Calculated properties

* amorphous InGaZnO4 of low density (5.24 g/cm³), O atom (bonded to 1 In, 1 Ga and 2 Zn at 1.85 to 2.51 Å), defect-free, quenched sample 6: r²SCAN (remark: such values missed their lab check; a learned potential made the glass) ¹⁷O NMR quadrupolar coupling parameter C_Q 1.50 MHz, η (EFG) 0.43
* methyl-functionalized amorphous SiO<sub>2</sub> representing SiOCH (Si-CH<sub>3</sub> density 2.8 nm⁻², OH density 1.4 nm⁻²) after the surface reaction O-H* + MoCl<sub>5</sub> → O-MoCl<sub>4</sub>* + HCl, reaction MoCl4* + H2 → MoHCl3* + HCl, surface cell area 1.45 nm², p = 10 Pa: transition-state theory on r²SCAN+rVV10 (remark: not checked against measurements; from a constrained structure, not a true saddle; one patch of a glass that a learned potential made; the reference surface relaxed to a lower form; the slab may have a lower form; with estimated vibrations) log10(r<sub>net</sub> / s⁻¹) per site at 150 °C, competing reactions neglected -5.5, log10(r<sub>net</sub> / s⁻¹) per site at 250 °C, competing reactions neglected -3.7, log10(r<sub>net</sub> / s⁻¹) per site at 350 °C, competing reactions neglected -2.4, log10(r<sub>net</sub> / s⁻¹) per site at 450 °C, competing reactions neglected -1.5
* Ge–Si oxidation by H<sub>2</sub>O<sub>2</sub>(aq) in SiGe modeled as the GeH(SiH<sub>3</sub>)<sub>2</sub>-SiH<sub>3</sub> cluster, single-step oxidation in 1 M etchant, 3 extra water molecules treated explicitly: LC-ωPBE-D3(BJ)/SMD//B3LYP-D4 (remark: this method missed its lab check; the change with temperature is unreliable; ωB97M-V's barriers for Ge and SiGe are far above those from measured etch rates) common logarithm of the transition-state theory (TST) rate per bond per second in 1 molar etchant at 80 °C -10.7
* aqueous cleavage of the Si-O bond of Si(CH3)(OCH3)(CH2OC(O)(C(CH3)(=CH2)))-OCH3 by acid hydrolysis with H3O⁺, explicit solvation by 3 further H2O, 1 mol dm⁻³ etchant, by an associative mechanism: B3LYP-D4/C-PCM (remark: this method missed its lab check; probably too high, as the hydronium must stay beside the bond) free energy rise between the two structures that determine the ωB97M-V barrier (25 °C) 72.2 kJ mol⁻¹
* Ge + Os system (two neutral atoms in free space), lowest electronic state found, head-on collision, vs. center-of-mass energy: scalar-relativistic r²SCAN (remark: not checked against measurements; lacks spin-orbit coupling, which matters here) distance of closest approach r<sub>0</sub> at E = 1 eV 1.746 Å, distance of closest approach r<sub>0</sub> at E = 3 eV 1.690 Å, distance of closest approach r<sub>0</sub> at E = 10 eV 1.563 Å, distance of closest approach r<sub>0</sub> at E = 30 eV 1.378 Å, distance of closest approach r<sub>0</sub> at E = 100 eV 1.126 Å
* an isolated pair of neutral V and La atoms, lowest electronic state found: scalar-relativistic r²SCAN HOMO energy at 0.7 Å -3.97 eV, HOMO energy at 0.8 Å -3.51 eV, HOMO energy at 0.9 Å -3.60 eV, HOMO energy at 1 Å -4.44 eV, HOMO energy at 1.1 Å -3.68 eV, HOMO energy at 1.2 Å -3.54 eV
* [Co(C<sub>3</sub>H<sub>4</sub>N<sub>2</sub>)(OH)(H<sub>2</sub>O)<sub>4</sub>]+ (solvent: water), octahedral, quartet, ligand bound by 1 ring N, protonated at ring N; ligand, in any protonation state: imidazole: B3LYP-D4/C-PCM with no outer waters O–H distance for the bond involving the most positive hydrogen atom 0.971 Å, zero-point energy 478.9 kJ mol⁻¹, coordination number of Co 6
* a Si dangling bond (backed by two N and one O) near the interface of Si2N2O on Si(001), 3.4 Å into the amorphous Si2N2O from interface 2: TASK (remark: one site in one model; the same calculation in HSE06 missed its lab check) disproportionation energy U_eff for 2 D^q → D^(q+1) + D^(q−1), q = 0 -0.20 eV
* a free-standing (100) film of 4 cation layers cut from rutile (P42/mnm) GeO2, bare: one-shot HSE06 on r²SCAN+rVV10 orbitals and geometries (remark: not checked against measurements; the k-mesh can miss a band edge) mean electron affinity χ of the two faces, referenced to the bulk conduction band minimum 5.80 eV
* amorphous In-Ga-Zn oxide (In:Ga:Zn = 1:4:1), H atom (neighbours Ga at 1.60 Å (which has 4 O), Ga at 2.09 Å (4 O); nearest O at 2.40 and 2.50 Å) at an O vacancy holding one H (charge +1; as H on metal; the missing O was bonded to 3 Ga; nearest metals Ga at 1.8 Å, Ga at 2.0 Å, Ga at 2.2 Å, Ga at 3.1 Å and Zn at 3.1 Å): HSE06 on r²SCAN geometries (remark: such values missed their lab check, which had only other elements; a learned potential made the glass) ²H quadrupole coupling constant C_Q 0.081 MHz, η (EFG) 0.09
* an isolated pair of neutral Sb and Ir atoms, lowest electronic state found, relative to the separate atoms: scalar-relativistic PBE0 (remark: not checked against measurements) interatomic potential at 0.9 Å 491.2 eV, interatomic potential at 1 Å 311.1 eV
* cubic BAs, Ta<sub>B</sub> defect, μ<sub>i</sub> = μ<sub>i</sub>(pure element) for every species: rev-vdW-DF2 with HSE06 band edges (remark: not checked against measurements) energy of defect formation with the Fermi level at the gap centre 4.73 eV, most stable charge state with the Fermi level at midgap 0.00 e